Zr3Ru [P4/mmm]
functional: DFT-PBE
spin polarisation of the current, negative for the minority spin: 0.0 %

cristobalite-like germanium diselenide [I-42d]
functional: derived from G₀W₀@r2SCAN
calculated mismatch between the G0W0 gap and 1.7 eV: 1.08 eV

MgS3 [Fdd2]
functional: DFT-HSE06
calculated band gap: 2.1 eV

Cu2InAlTe4 [I-4]
functional: DFT-HSE06
formation energy: -0.5 eV per atom

Ni3Pd3Ge2As [P-62m]
functional: DFT (LDA)
formation energy: -0.5 eV per atom

In4RbBr5 [P4]
functional: DFT-HSE06
calculated band gap: 2.3 eV

PbRb4Br6 [R-3c]
functional: r2SCAN+rVV10
density: 4.15 g/cm³
energy above competing phases: -7 meV/atom
cohesive energy: 3.14 eV/atom

cesium hydride (CsH) [Pm-3m]
functional: r2SCAN+rVV10
formation energy: -0.3 eV per atom
measured: CsH (Fm-3m): formation enthalpy -11.92 kcal/mol (298 K, reaction calorimetry with HCl)

RuSbAs [Pmn2_1]
functional: DFT-r2SCAN
density: 8.61 g/cm³
energy above competing phases: 23 meV/atom
cohesive energy: 4.25 eV/atom
measured: RuSbAs (loellingite, Pnnm): density 8.45 g/cm³ (298 K)

TcTi2 [I4/mmm]
functional: DFT-PBEsol
volume: 15 Å³ per atom

Ge(SeO3)2 [Pa-3]
functional: the Bethe-Salpeter equation (on r2SCAN's bands)
binding energy of the lowest singlet exciton by the Bethe-Salpeter equation: 0.867 eV
separation of the lowest singlet from the first that isn't dark: 0.000 meV
height of the lowest singlet exciton above the lowest triplet: 878.6 meV

PdLi2Si2 [I4_1/amd]
functional: DFT-r2SCAN
formation energy: -0.4 eV per atom